Simulation summary

Q: What does DFT (r2SCAN) give for a sheet of HfZr2S3Se3?
A: The cell length a is 6.473 Å and the separation of the outermost nuclei along the surface normal is 2.988 Å.

Task: estimate the hybrid DFT (HSE06) result for the (001) GeSi2 surface [Pmna] (hydrogen-terminated film, 5.5 Å thick).
Answer: calculated lowest direct bandgap 2.655 eV

Q: What does AM05 give for the (110) surface of Ti2TaZn [P4/mmm] (6.8 Å film) (remark: doubtful: the cells may differ in a second way, such as a distortion that only some of them made, so their differences needn't come from the stated change)?
A: The WF is 3.88 eV.

Task: estimate the vdW-DF2 result for Sn substituting for Sb in BiSbAs2 [R3m] (1 in 7).
Answer: N(E) within ~0.4 eV of EF 0.178 states/eV per atom

Task: estimate the hybrid DFT (HSE06) result for Sn substituting for Zn (5-fold site) in CaZn2Al2 [P4/nmm] (12.5% Sn).
Answer: N(E) within ~0.4 eV of EF 0.239 states/eV per atom

Task: estimate the hybrid DFT (HSE06) result for the (11-20) Na2CdSTe surface [P3m1] (6.8 Å slab).
Answer: calculated bandgap energy 2.48 eV

Q: What does PET-OMat-S (machine-learned potential) give for SrPd2Ge2 [I4/mmm]?
A: The ΔHf is -0.71 eV atom⁻¹.

Q: What does rev-vdW-DF2 give for Ga2Ge2TeS [P2/m]?
A: The ΔHf is -0.33 eV atom⁻¹.

Task: estimate the HISS+SOC result for the (100) BaMgAgGe2 surface [I-4m2] (6.8 Å slab) (remark: doubtful: it includes the strain energy of another functional's geometry).
Answer: surface formation energy 0.95 J/m^2

Q: What does hybrid DFT (HSE06) give for a neutral P-on-In antisite (PIn) (site 1 of 3) in In7GaP8 [Fmm2] (vs. pure elements, 32 atoms/cell)?
A: The formation enthalpy is 2.89 eV.

Q: What does DFT (LDA) give for a (100) film of BaGaAlTe4 (ca. 8 Å thick, in the ordered crystal's own setting)?
A: The ionisation energy is 5.61 eV.

Q: What does M06-SX give for Sr incorporated on the Ca sublattice (SrCa) in BaCaTe4 [P4/nbm] (1 out of 8)?
A: The calculated largest gap near EF is 1.202 eV and the calculated electronic gap between occupied and empty levels is 1.202 eV.

Task: estimate the DFT (r2SCAN) result for Al incorporated on the Zn sublattice (AlZn) in Lu2ZnO4 [C2/m] (1 out of 4).
Answer: net spin magnetization integrated over the cell 1 μ_B and highest spin moment of any atom 0.079 μ_B

Task: estimate the DFT (LDA) result for the (11-20) Cs3Rb2CuSb2 surface [R-3m] (12.5 Å slab) (remark: doubtful: it includes the strain energy of another functional's geometry).
Answer: surface formation energy 0.31 J/m^2

Q: What does rigid-ion Morse (force field) give for Ni2SnO4 [Fd-3m]?
A: The compression modulus is 162 GPa.

Task: estimate the r²SCAN+rVV10 result for a (010)-oriented surface of dimanganese boride (Mn2B) [Fddd] (5.3 Å slab) (remark: doubtful).
Answer: WF 3.96 eV

Q: What does hybrid DFT (HSE06) give for the (11-20) surface of Cd4ZnS4Te [R3m] (8.3 Å film)?
A: The calculated lowest direct bandgap is 2.273 eV.

Q: What does hybrid DFT (HSE06) give for the (110) LaY2Cu surface [P4/mmm] (9.9 Å slab)?
A: The calculated bandgap energy is 0.00 eV.

Task: estimate the BEEF-vdW result for CsRbF4 [Cmmm].
Answer: N(E) within ~0.4 eV of EF 0.726 states/eV per atom

Q: What does DFT (r2SCAN) give for a neutral Li interstitial (Li_i) in lithium hexafluoroplumbate (Li2PbF6) [R3] (vs. pure elements, 36 atoms/cell)?
A: The formation enthalpy is -3.95 eV.

Task: estimate the WC result for the (11-20) CsGeBiBr6 surface [P312] (3.6 Å slab).
Answer: electron affinity χ 3.45 eV

Task: estimate the hybrid DFT (HSE06) result for Mo incorporated on the Bi sublattice (MoBi) in kusachiite (copper bismuthate) (1 out of 8) (remark: not the ground state; doubtful).
Answer: calculated largest gap near EF 0.866 eV, calculated electronic gap between occupied and empty levels 0.125 eV, net spin magnetization integrated over the cell 1 μ_B and highest spin moment of any atom 0.594 μ_B
In the lab, Bi2CuO4 (P4/ncc) shows a band gap of 1.8 eV (p-type).

Task: estimate the DFT (r2SCAN) result for MAX-phase Zr2InN.
Answer: cell length a 3.290 Å and c-axis length 14.92 Å
Experimentally, it has a = 3.27, c = 14.83 Å (MAX phase).

Q: What does DFT-PBEsol give for Pt2Au2Cu3 [P-1] (remark: doubtful: it relaxed to a cell whose proportions differ from the given one's by over 8%)?
A: The lowest zone-centre optic mode frequency (negative when imaginary) is 68.86 cm⁻¹.